formula  space group  theory  colour CIELAB (L*)  colour CIELAB (a*)  colour CIELAB (b*)  colour CIELAB (C*)
PtTe5  Cmmm, orthorhombic  r2SCAN+rVV10  89  -2  4  5
Ga2Co2Sr  I4/mmm, tetragonal  r2SCAN  77  -1  2  2
Au2YSi2  I4/mmm, tetragonal  r2SCAN  76  -2  -1  2
PdNiLa2  P21/m, monoclinic  r2SCAN  79  1  3  3
CoAs2 (cobalt diarsenide)  Pnnm, orthorhombic  r2SCAN  75  0.00  -7  7
Sn3PtPd12  P4/mmm, tetragonal  r2SCAN  83  -1  2  2
Ru2ZnGa2  P4/mbm  r2SCAN  73  4  3  5
Ga4Zn3NiLa2  P-4m2, tetragonal  r2SCAN  80  -2  4  4